Calculated properties

Task: estimate the HSE06 + spin-orbit coupling result for Sr₆N₂Te₃ (No. 139).
Answer: ratio of electrical conductivity to relaxation time at 900 K without doping 0.00048 ×10¹⁸ per Ω m s

Task: estimate the HSE06 + spin-orbit coupling result for NaCl-type CaTe.
Answer: ratio of electrical conductivity to relaxation time at 900 K without doping 3.5e-05 ×10¹⁸ per Ω m s

Task: estimate the r2SCAN + spin-orbit coupling result for SrZn2As2 (P-3m1) (remark: The undoped crystal's own electrons and holes change the coefficient by 10 μV/K or more up to 10¹⁹ per cm³ at 900 K, and the second set's often at heavier doping and lower temperature too. Those values hang on the gap, and on giving electrons and holes the same relaxation time. r2SCAN usually makes a gap too narrow. HSE06 gives these bands a gap of 1.05 eV).
Answer: ratio of a-axis electrical conductivity to relaxation time at 300 K without doping 1.3e-05 ×10¹⁸ per Ω m s, ratio of a-axis electrical conductivity to relaxation time at 600 K without doping 0.016 ×10¹⁸ per Ω m s, ratio of a-axis electrical conductivity to relaxation time at 900 K without doping 0.23 ×10¹⁸ per Ω m s, c-axis electrical conductivity per relaxation time σ/τ of the undoped material at 300 K 1.6e-06 ×10¹⁸ per Ω m s, c-axis electrical conductivity per relaxation time σ/τ of the undoped material at 600 K 0.0025 ×10¹⁸ per Ω m s and c-axis electrical conductivity per relaxation time σ/τ of the undoped material at 900 K 0.039 ×10¹⁸ per Ω m s

Task: estimate the r2SCAN + spin-orbit coupling result for Bi₃In₅S₁₂ (No. 12).
Answer: ratio of electrical conductivity to relaxation time at 900 K without doping 0.00057 ×10¹⁸ per Ω m s

Q: What does r2SCAN + spin-orbit coupling give for SmCuP₂ (No. 139) (remark: The undoped crystal's own electrons and holes change the coefficient by 10 μV/K or more up to 10²¹ per cm³ at 300 K, up to 10²¹ at 600 K and up to 10²¹ at 900 K, and the second set's often at heavier doping and lower temperature too. Those values, of which some even have their sign reversed, hang on the overlap, and on giving electrons and holes the same relaxation time. r2SCAN can close a real gap. In the DFT code and without spin-orbit coupling, HSE06 gives these bands no gap)?
A: The ratio of a-axis electrical conductivity to relaxation time at 300 K without doping is 760 ×10¹⁸ per Ω m s, the ratio of a-axis electrical conductivity to relaxation time at 600 K without doping is 740 ×10¹⁸ per Ω m s, the ratio of a-axis electrical conductivity to relaxation time at 900 K without doping is 720 ×10¹⁸ per Ω m s, the c-axis electrical conductivity per relaxation time σ/τ of the undoped material at 300 K is 34 ×10¹⁸ per Ω m s, the c-axis electrical conductivity per relaxation time σ/τ of the undoped material at 600 K is 35 ×10¹⁸ per Ω m s and the c-axis electrical conductivity per relaxation time σ/τ of the undoped material at 900 K is 35 ×10¹⁸ per Ω m s.

Task: estimate the r2SCAN + spin-orbit coupling result for Ag₂In₂SiS₆ (No. 9).
Answer: ratio of electrical conductivity to relaxation time at 900 K without doping 0.00090 ×10¹⁸ per Ω m s

Q: What does r2SCAN + spin-orbit coupling give for MgCd₄O₅ (No. 87) (remark: The undoped crystal's own electrons and holes change the coefficient by 10 μV/K or more up to 10¹⁹ per cm³ at 600 K and up to 10²⁰ at 900 K, and the second set's often at heavier doping and lower temperature too. Those values, of which some even have their sign reversed, hang on the gap, and on giving electrons and holes the same relaxation time. r2SCAN usually makes a gap too narrow. HSE06 gives these bands a gap of 1.33 eV)?
A: The ratio of a-axis electrical conductivity to relaxation time at 600 K without doping is 0.072 ×10¹⁸ per Ω m s, the ratio of a-axis electrical conductivity to relaxation time at 900 K without doping is 0.65 ×10¹⁸ per Ω m s, the c-axis electrical conductivity per relaxation time σ/τ of the undoped material at 600 K is 0.089 ×10¹⁸ per Ω m s and the c-axis electrical conductivity per relaxation time σ/τ of the undoped material at 900 K is 0.81 ×10¹⁸ per Ω m s.

Q: What does r2SCAN + spin-orbit coupling give for Ag₃PO₄ (No. 121) (remark: The undoped crystal's own electrons and holes change the coefficient by 10 μV/K or more up to 10¹⁹ per cm³ at 600 K and up to 10²⁰ at 900 K, and the second set's often at heavier doping and lower temperature too. Those values, of which some even have their sign reversed, hang on the gap, and on giving electrons and holes the same relaxation time. r2SCAN usually makes a gap too narrow. HSE06 gives these bands a gap of 1.64 eV)?
A: The ratio of a-axis electrical conductivity to relaxation time at 300 K without doping is 0.00089 ×10¹⁸ per Ω m s, the ratio of a-axis electrical conductivity to relaxation time at 600 K without doping is 0.15 ×10¹⁸ per Ω m s, the ratio of a-axis electrical conductivity to relaxation time at 900 K without doping is 1.0 ×10¹⁸ per Ω m s, the c-axis electrical conductivity per relaxation time σ/τ of the undoped material at 300 K is 0.00068 ×10¹⁸ per Ω m s, the c-axis electrical conductivity per relaxation time σ/τ of the undoped material at 600 K is 0.11 ×10¹⁸ per Ω m s and the c-axis electrical conductivity per relaxation time σ/τ of the undoped material at 900 K is 0.78 ×10¹⁸ per Ω m s.